Q: What does RPBE//rev-vdW-DF2 give for the reaction Ru(EtCp)(dmpd)* → Ru(cyclo[C(CHCH3)CHCHCHCH])(dmpd)* + H* on Ru(0001) precovered with 10.1 H per nm² (1.59 nm² cell, dmpd: 2,4-dimethylpentadienyl) (remark: the search may have missed a lower arrangement of the layer)?
A: The ΔΔE_TS (covered − clean, each vs. gas phase) is 0.45 eV.

Task: estimate the r²SCAN result for hydrogen interstitial (H_i) in amorphous In-Zn oxide with In:Zn = 1:1 (charge +1, hydroxyl O bonded to Zn at 2.13 Å and In at 2.19 and 2.20 Å, next O at 1.57 Å from H) (remark: a learned potential made the glass; this method's wavenumbers just missed their lab check).
Answer: harmonic O-H stretching frequency 2802 cm-1, O-H bond length 1.010 Å and Bader atomic charge of H 0.62 e

Task: estimate the r²SCAN result for an O atom (bonded to 1 In and 2 Ga; 2.73 Å from the defect) at interstitial H (charge -1; as H on metal; nearest metals Ga at 1.6 Å, Zn at 1.8 Å, Zn at 2.9 Å, Zn at 3.2 Å and Zn at 3.3 Å) in a-InGaZnO4 (remark: such values missed their lab check; a learned potential made the glass; the structure isn't a minimum in HSE06; usually not the lowest form at this charge).
Answer: C_Q (e²qQ/h) of ¹⁷O 5.07 MHz and asymmetry parameter η of the electric field gradient tensor 0.25

Task: estimate the r²SCAN on r²SCAN+rVV10 geometries result for an F atom (bonded to Si of the surface) of reacted F2 (split into F (on Si) and CH3F (with CH3 from the slab, with no bond to the surface)) on α-cristobalite SiO2(101) slab terminated by 2.4 Me3SiO and 2.4 OH groups per nm² of surface (surface coverage 0.61 nm⁻²) (remark: one of several forms of this termination; other products may be lower).
Answer: Bader atomic charge q(F) in the electronic ground state -0.86 e, QTAIM charge of F in the presence of the core hole, including the hole's charge -0.02 e and Bader electrons gained by the adsorbate upon core-hole creation (overestimates the charge transfer) 0.15

Task: estimate the r²SCAN-D4//ωB97X-D3(BJ) result for gaseous MoBr4 (name: molybdenum tetrabromide) (remark: the singlet is spin-contaminated, so the true gap is probably about twice this).
Answer: E_el(S = 0) − E_el(S = 1) 0.40 eV

Task: estimate the rev-vdW-DF2 result for the reaction Mo((CH3)3CN)2(N(CH3)2)2* → Mo(CH3C(CH2)(CH3)N)((CH3)3CN)(N(CH3)2)2* + H* on Si-terminated tetragonal MoSi2(112) (remark: this method puts whole depositions too far uphill).
Answer: reaction energy relative to isolated adsorbed species, without coadsorbate interactions -0.45 eV

Q: What does LDA on r²SCAN+rVV10 geometries give for an antipolar o-HfO2 (011) film (Pbca, freestanding, 8 cation layers thick) (H2O adsorbed on both surfaces at 3 per 72 Å² each, indexed to lattice parameters 10.0, 5.2 and 5.0 Å) (remark: not checked against measurements; sensitive to the arrangement of H)?
A: The absolute vacuum-level difference between the two surfaces is 0.01 eV.

Q: What does transition-state theory on r²SCAN+rVV10 give for the reaction Ru(EtCp)(dmpd) → C14H19Ru* + H* (by C-H scission, on the surface's metal atoms; Ru(EtCp)(dmpd) = (2,4-dimethylpentadienyl)(ethylcyclopentadienyl)ruthenium) on bare TiN(100) (1.16 nm² cell, gas at 10 Pa) (remark: this method missed its lab check on sticking probabilities; assumes that the H is carried off; its electronic state is in doubt)?
A: The log10 of the site-normalized net reaction rate in s⁻¹ at 150 °C, with competing channels neglected is -5.9, the log10 of the site-normalized net reaction rate in s⁻¹ at 250 °C, with competing channels neglected is -5.0, the log10 of the site-normalized net reaction rate in s⁻¹ at 350 °C, with competing channels neglected is -4.4 and the log10 of the site-normalized net reaction rate in s⁻¹ at 450 °C, with competing channels neglected is -3.9.

Task: estimate the r²SCAN+rVV10 on rev-vdW-DF2 geometries result for lone potassium atom on a free-standing one-layer 1H-NbS2 membrane with one missing S atom in the top face (remark: this method missed its lab check; noisy, as this method makes the sheet falsely magnetic).
Answer: transition-state energy for penetration relative to the free atom 2.90 eV and energy difference between the penetration transition state and an adatom on the pristine sheet, positive if the transition state is higher 6.54 eV

Q: What does optB88-vdW//r²SCAN+rVV10 give for an inhibitor layer of methanesulfonic acid (bound by MeSO3H + OH* → CH3SO3* + H2O) on amorphous Al2O3 with 7.2 OH per nm² (1.11 nm² cell) (remark: r2SCAN+rVV10 missed its lab check on layers' densities and losses; one patch of a glass that a learned potential made; the slab has a lower form)?
A: The saturation packing density, limited by available sites or by a loss of over 1.0 eV in energy gain relative to the first molecule is 3.6 molecules per nm².

Task: estimate the r²SCAN ΔSCF on r²SCAN+rVV10 geometries result for an O atom (bonded to C, and to Zr of the surface) of intact adsorbed acetic acid on clean (-111) face of ZrO2 in the monoclinic phase (surface coverage 0.75 nm⁻²) (remark: not checked against measurements; at best metastable, as a reacted form is lower).
Answer: O 1s binding energy shift relative to O bonded to C in gas-phase AcOH -1.85 eV, initial-state O 1s chemical shift referenced to C-bonded O in the free AcOH molecule 0.22 eV and electronic relaxation part of the oxygen 1s XPS shift, referenced to O attached to C in AcOH vapour -2.07 eV

Task: estimate the scalar-relativistic PBE0 result for the isolated neutral K–Y diatomic system (state: lowest found, energy reference: free atoms) (remark: not checked against measurements).
Answer: V(r = 0.6 Å) 786.3 eV, V(r = 0.7 Å) 493.7 eV, V(r = 0.8 Å) 319.7 eV, V(r = 0.9 Å) 209.1 eV, V(r = 1 Å) 138.7 eV and V(r = 1.1 Å) 94.78 eV

Task: estimate the B2GP-PLYP-D3(BJ)//ωB97X-D3(BJ) result for gaseous Sr(allyl) (name: (allyl)strontium) (remark: not checked against measurements).
Answer: IE_v 5.04 eV, adiabatic ionization energy 4.98 eV, E(neutral) − E(anion) with both at the neutral equilibrium geometry 0.71 eV, AEA 0.79 eV and vertical detachment energy (VDE) of the anion 0.81 eV

Q: What does binary-encounter-Bethe (BEB) theory on Hartree-Fock orbitals with an ωB97M-V threshold give for gaseous Ru(PhEt)(dmbd) (name: (2,3-dimethylbutadiene)(ethylbenzene)ruthenium) (remark: not checked against measurements; Hartree-Fock's electronic state may differ from DFT's)?
A: The total electron-impact ionization cross section at 50 eV is 36.6 Å², the total electron-impact ionization cross section at 70 eV is 38.7 Å², the total electron-impact ionization cross section at 100 eV is 37.7 Å², the total electron-impact ionization cross section at 200 eV is 30.0 Å², the total electron-impact ionization cross section at 500 eV is 17.6 Å² and the total electron-impact ionization cross section at 1000 eV is 10.7 Å².

Task: estimate the HSE06 + Boltzmann transport with a constant relaxation time result for CaPtCd [Pnma] (r2SCAN structure, axes b < a < c) (remark: the same calculation in r2SCAN missed its lab check on Hall coefficients for a constant mean free path).
Answer: ordinary R_H at 295 K (H ∥ a, low-field limit, negative if electron-like) 0.828 ×10⁻¹⁰ m³/C, ordinary R_H at 295 K (H ∥ b, low-field limit, negative if electron-like) -1.53 ×10⁻¹⁰ m³/C, ordinary part of the weak-field Hall coefficient at 295 K for H//c (R_H < 0 if electron-like) -0.189 ×10⁻¹⁰ m³/C and orientationally averaged weak-field ordinary Hall coefficient at 295 K -0.296 ×10⁻¹⁰ m³/C

Q: What does PBEsol ΔSCF on r²SCAN+rVV10 geometries give for a surface Si atom (bonded to 3 Si, and to Pt of the adsorbate; 0.2 Å below the adsorbate-free surface's top heavy atom) beside reacted Pt(MeCp)Me3 (split into C8H13Pt (on Si) and CH3 (on Si)) on clean Si(100)-p(2×2) with buckled dimers (surface coverage 0.85 nm⁻²) (remark: its lab check passed, but had no case like this; other products may be lower)?
A: The E_B(Si 2p3/2) (adsorbate-free surface E_vac = 0, calibrated to one experimental line) is 103.90 eV and the E_B(Si 2p3/2) − E_B(substrate Si 2p3/2) is -0.44 eV.

Q: What does DFT-LDA give for antimony-doped ZrO2 in the polar Pca2_1 phase, Sb on 18.8% of cation sites with compensating V_O on 4.69% of O sites (0 GPa, one Zr26Sb6O61 quasirandom supercell, lowest of the unconstrained ferroelectric switching paths found, 32 formula units) (remark: not checked against measurements)?
A: The polarization switching barrier is 66.0 meV per formula unit.

Q: What does HSE give for the Va_O-Va_O associate in beta-Ga2O3 [C2/m, monoclinic] (at O sites with 3 Ga neighbors (average 1.91 Å) and 3 Ga neighbors (average 1.87 Å), spin moment 0 μB in the +2 charge state and 1 μB in the +1 charge state) (remark: one charge is never the lowest (negative U); the host also self-traps holes; such energies were too low in their lab check)?
A: The vertical optical emission energy, defect to valence band, charge +1 before capture is 2.16 eV.

Q: What does PBE0-D3(BJ)/SMD//B3LYP-D4 with no outer waters give for the aqueous-phase transformation of the distorted octahedral complex [TiF(OH)3(H2O)2] into the trigonal bipyramidal complex [TiF(OH)3(H2O)] (both singlets) (balanced with H2O(l)) (remark: not checked against measurements)?
A: The change in standard Gibbs free energy at 25 °C is -9.8 kJ/mol.

Task: estimate the harmonic transition-state theory on optB88-vdW//rev-vdW-DF2 result for the reaction cyclo[C(CH3)(O)CHCHCHCH]* → (MeCp)* + O* on Rh(211) (remark: the same calculation in rev-vdW-DF2 missed its lab check on barriers).
Answer: log10(k_1/s⁻¹), forward step, T = 200 °C 8.8, log10(k_1/s⁻¹), forward step, T = 300 °C 9.6, log10(k_1/s⁻¹), forward step, T = 400 °C 10.1 and log10 of the reverse reaction rate per site in s⁻¹ at unit coverages and 300 °C 0.2

Task: estimate the ωB97X-D3(BJ) result for the gas-phase silylation HfF4 + SiH2Cl2 → Hf(SiHCl2)F3 + HF.
Answer: r(Hf–F) of the reacting bond in the first reactant 1.90 Å, first-reactant Mayer bond order for the Hf–F bond that undergoes reaction 0.98, Hf Hirshfeld charge (first reactant) 1.07 e, second reactant's reacting H–Si bond length 1.47 Å and H–Si Mayer bond order in the second reactant (reacting bond) 0.94

Q: What does rev-vdW-DF2//r²SCAN+rVV10 give for the reaction LaBr3* → La vacancy + LaBr3(g) at a top La atom (originally bonded to 9 F) on LaF3 (0001) surface (1.33 nm² slab cell) (remark: not checked against measurements)?
A: The etch product desorption energy is 5.91 eV.

Q: What does r²SCAN+rVV10 give for a single Cu adatom on Ti(0001) (remark: this method missed its lab check on metal adatoms)?
A: The adatom adsorption energy E_ads (gas-phase atom as zero, negative if bound) is -3.616 eV.

Task: estimate the CCSD(T)//ωB97X-D3(BJ) result for dissociative electron ionisation of an isolated BCl(OH2) molecule giving neutral B(OH2), Cl⁺ and 2 outgoing electrons (remark: not checked against measurements).
Answer: thermochemical threshold at 0 K 18.06 eV

Task: estimate the r²SCAN result for the 12 O atoms (those within 4 Å of the defect) at interstitial H (charge -1; as H on metal; nearest metals Ga at 1.7 Å, In at 2.1 Å, In at 2.4 Å, Zn at 2.8 Å and In at 3.0 Å) in amorphous phase of In-Ga-Zn-O with 1:2:1 cation stoichiometry (remark: not checked against measurements; a learned potential made the glass; usually not the lowest form at this charge; includes a lasting rearrangement of the glass; without the cell's charged background, about 0.2 eV higher per unit of positive charge).
Answer: average defect-induced change in the initial-state O 1s binding energy of the same atoms -0.16 eV

Q: What does scalar-relativistic r²SCAN give for the isolated neutral Ne–Tl diatomic system (lowest-lying state found, rV(r)/(Z_1Z_2) in atomic units) (remark: not checked against measurements; lacks spin-orbit coupling, which matters here)?
A: The screening function at r = 1.5 Å is 0.00159, the screening function at r = 1.6 Å is 0.00112, the screening function at r = 1.8 Å is 0.000565, the screening function at r = 2 Å is 0.000284, the screening function at r = 2.2 Å is 0.000139 and the screening function at r = 2.4 Å is 6.46e-05.

Task: estimate the scalar-relativistic LDA result for the isolated neutral B–Pb diatomic system (spin-polarized (unrestricted), lowest state found) (remark: unlike r2SCAN's).
Answer: 2M_S at R = 1.8 Å 1

Task: estimate the r²SCAN+rVV10 result for HNEt2 adsorbed on bare Mo(110) (molecular adsorption, coverage 0.89 nm⁻²) (remark: this method missed its lab check).
Answer: adsorption energy (negative if bound) -1.49 eV

Q: What does DFT-LDA give for a 5-layer stack of BN in Ab Ba Ac Ca Ac stacking (sites lettered from the bottom, anions in capitals) (remark: not checked against measurements)?
A: The in-plane lattice parameter a constrained to the monolayer value is 2.489 Å, the electrostatic potential difference (vacuum above minus vacuum below) is 150.5 mV and the out-of-plane dipole moment per unit area P_2D (positive upward) is 1.333 pC/m.

Q: What does LAK on r²SCAN geometries give for an O atom (bonded to 3 In at 2.03 to 2.21 Å) in amorphous indium gallium oxide with an atomic In:Ga ratio of 3:1 (pristine, quenched model 3) (remark: such values missed their lab check; a learned potential made the glass)?
A: The C_Q (e²qQ/h) of ¹⁷O is 4.01 MHz.

Task: estimate the PBEsol on r²SCAN+rVV10 geometries result for a shorted ZrO2 FeCAP (Pca21 phase, (001) orientation) with NiAl(110) on both sides (8 cation layers, mismatch taken up by straining the CsCl-type NiAl, abrupt interfaces, no domain walls, P = 0 taken at cubic fluorite) (remark: the same calculation in r2SCAN+rVV10 missed its lab check; the electrode is strained by up to 7.8%; an electrode reconstructed; includes any change in the interface's bonding).
Answer: change in electron Schottky barrier height on polarization reversal (P away from minus toward the electrode) 0.36 eV

Task: estimate the TASK result for MgAg2Zn [Fm-3m] (remark: not checked against measurements).
Answer: resistivity–mean free path product, constant-λ approximation 8.92 ×10⁻¹⁶ Ω m²